[PBEsol+SOC] cubic In3ZnPt4Mg4 in P-43m, No. 215 (remark: doubtful: it includes the strain energy of another functional's geometry): formation energy referenced to the F-43m phases of MgPtIn and MgPtZn = 11.62 meV per atom
[PBEsol+SOC] Mg4Pt4Zn3In in P-43m (remark: doubtful: it includes the strain energy of another functional's geometry): formation energy referenced to the F-43m phases of MgPtIn and MgPtZn = 18.88 meV per atom